| crystal | space group | system | functional | remark | result |
|---|---|---|---|---|---|
| Fe2AlGe | No. 123 | neutral aluminum on the germanium site, 32-atom supercell | MS-B86bl | - | density of states within about 0.4 eV of the Fermi level 0.733 states/eV per atom; spin polarisation near the Fermi level -30.97 %; largest spin moment on one atom 0.376 μB |
| Mg2Cr2O7 | No. 12 | (110)-oriented surface, slab thickness = 4.9 Å | HSEsol | - | largest spin moment on one atom 0.879 μB |
| CrFCl2 | No. 71 | bromine substitutional on chlorine, 1 out of 16 | PBEsol+DMFT | - | largest lasting moment of a d shell in the paramagnet 3.023 μB; largest instantaneous moment of a d shell 3.166 μB |
| Nb5V | No. 12 | - | PET-MAD-S 1.6 (machine-learned potential) | - | lowest optical phonon at the zone centre (negative if imaginary) 98.65 cm⁻¹ |
| RbAmCO5 | No. 194 | - | r²SCAN | doubtful | density of states within about 0.4 eV of the Fermi level 0.333 states/eV per atom; spin polarisation near the Fermi level 100 % |
| CaH2PbO2Br2 | No. 8 | - | MACE-MPA-0 (machine-learned potential) | - | lowest optical phonon at the zone centre (negative if imaginary) 46.64 cm⁻¹ |
| Mg6La2Ge3 | P-62m | - | PBEsol | - | energy of formation -0.44 eV per atom |
| Ca2AsH | No. 129 | - | r2SCAN+D3(BJ) | - | volume 19.4 Å³ per atom |
| AuPO4 (gold(III) phosphate) | No. 15 | tin substitutional on gold, 1 out of 6 | r²SCAN | - | net spin moment of the cell 1 μB; largest spin moment on one atom 0.514 μB |
| Pd8Al2Sb | C2/m | (110) surface, 11.6 Å film | HSE06 | doubtful: it includes the strain energy of another functional's geometry | surface energy 1.41 J/m² |
| Mg2Cd2Hg4Te3Se5 | I4mm | - | PET-OMat-S (machine-learned potential) | - | shear modulus (Hill average) 20.29 GPa; Young's modulus (Hill average) 53.42 GPa; highest zone-centre vibration of the computed cell 202.7 cm⁻¹; Poisson's ratio (Hill average) 0.316; longitudinal speed of sound in a polycrystal 3.173 km/s; transverse speed of sound in a polycrystal 1.644 km/s |
| NbW3 | Immm | - | r²SCAN | - | volume 16.3 Å³ per atom |
| SnGeSi4N8 | No. 6 | - | r²SCAN | - | mean electron mass 0.43 electron masses |
| HfTi4N4 | I4/m | (001) surface, 4.2 Å film | HSE06 | doubtful | density of states within about 0.2 eV of the Fermi level 0.297 states/eV per atom |
| In2GaP2Sb | No. 8 | (010)-oriented surface, slab thickness = 4.2 Å | SCAN+rVV10 | - | electron affinity 3.62 eV |
| Cr2AlInSe6 | No. 8 | - | HSE06 | - | net moment 0.60 μB per atom |